Computed values

harmonic transition-state theory on optB88-vdW//rev-vdW-DF2 gives the reaction SiH2I* → SiH2* + I* on Mo(321) (remark: the same calculation in rev-vdW-DF2 missed its lab check on barriers; the saddle is mainly another motion than the bond's breaking) a log10 of the forward rate constant in s⁻¹ (200 °C) of 11.2, a log10 of the forward rate constant in s⁻¹ (300 °C) of 11.4, a log10 of the forward rate constant in s⁻¹ (400 °C) of 11.6 and a log10 of the backward rate constant in s⁻¹ (300 °C, per site at unit coverages) of -6.1. harmonic transition-state theory on r2SCAN+rVV10//rev-vdW-DF2 predicts that HCOOH* dissociation to COOH* + H* at the (10-15) surface of ruthenium (remark: the same calculation in rev-vdW-DF2 missed its lab check on barriers; the saddle is mainly another motion than the bond's breaking) has a log10 of the forward rate constant in s⁻¹ (200 °C) of 11.1, a log10 of the forward rate constant in s⁻¹ (300 °C) of 11.5, a log10 of the forward rate constant in s⁻¹ (400 °C) of 11.7, a log10 of the backward rate constant in s⁻¹ (300 °C, per site at unit coverages) of 5.3 and a log10 of the reaction probability per collision from the gas (300 °C) of 0.0.